magnesium zinc oxide MgZnO₂ [P3m1] by MACE-MPA-0+D3(BJ) (machine-learned potential) → heat of formation -2.21 eV per atom
ScSbSe₂Te, ultrathin sheet by PBE → lattice parameter along the a axis 4.085 Å, lattice constant b 7.073 Å, mean nearest-neighbor separation 2.789 Å, z_max − z_min of the atomic positions 6.786 Å, average distance from Se to its 3 nearest neighbors 2.721 Å
alumotantite (TaAlO₄), neutral O vacancy (V_O) (next to 1 Al and 2 Ta), pure-element reservoirs, 48-atom supercell by r2SCAN → defect formation energy 6.98 eV
PdAu [Pm-3m], (110) surface, 9.1 Å film by PBE → WF 5.28 eV
TiSiN₂O [Cc], (010) face, thickness t = 5.8 Å by HSE06 → EA 2.93 eV
monoclinic GaInO₃, (100) face, thickness t = 6.4 Å by PET-OMAD-S (machine-learned potential) → γ_surf 0.46 J/m^2
gallium aluminum arsenide Ga₃AlAs₄ [P1], neutral antisite As on the Ga sublattice (As_Ga) (site 1 of 3), supercell of 32 atoms by PBE → calculated energy gap between occupied and unoccupied states 0.000 eV
sodium bismuth sulfide NaBiS₂, film with its surfaces parallel to the (112̄0) planes, ~8 Å thick ({110} of the parent cubic lattice), outermost Bi replaced by Ti by PBEsol → mean nearest-neighbor separation 2.489 Å, z_max − z_min of the atomic positions 5.993 Å, separation between a replacement atom and the closest atom in the rest of the thin film 2.282 Å
In₄AsP₃ [P4̄3m] by LDA (remark: doubtful: it includes the strain energy of another functional's geometry) → heat of formation -0.19 eV per atom
Ga-Al compound GaAl₂ [I4/mmm], (001) face, thickness t = 5.9 Å by PBE → WF 4.32 eV
ZrZn₂Cu₄GeS₈ [Amm2] by PBEsol → harmonic mean of the directional hole effective masses 0.429 m₀, Cu₂ZnZrS₄–Cu₂ZnGeS₄ mixing energy (I4̄2m endmembers as reference) 4.965 meV atom⁻¹
aluminum gallium arsenide Al₃GaAs₄ [Cm] by PBEsol+D3 → GaAs–AlAs mixing energy (P63mc endmembers as reference) 2.105 meV atom⁻¹